α-aluminum oxide (R3̄c), hydrogen–gallium defect pair (Hᵢ–Ga_Al), charge 0, spin 1/2, about C3 symmetry, nucleus: Al with 6 O at 1.89 to 1.96 Å and 1 H at 1.96 Å, 1.96 Å from the atom with the most spin by PBEsol on HSE06 geometries (remark: this charge is never the stable one) => ²⁷Al CQ 0.37 MHz, Voronoi spin population of the atom 0.004 electrons
aluminum nitride (AlN), zinc–beryllium defect pair (ZnAl–BeAl), charge +1, spin 3/2, about Cs symmetry, nucleus: Al with 4 N at 1.87 to 1.89 Å, 1.89 Å from the atom with the most spin by HSE06 (remark: a lower, rearranged state exists; a state with opposed spins is lower; the ground state is unsure) => ²⁷Al CQ 4.16 MHz, EFG asymmetry parameter η 0.07, Voronoi spin population of the atom -0.002 electrons, Ns↑ − Ns↓ in the atom's PAW sphere -0.003 electrons, integrated p spin density inside the atomic PAW sphere -0.006 electrons, atomic d spin population ρd (PAW sphere) 0.004 electrons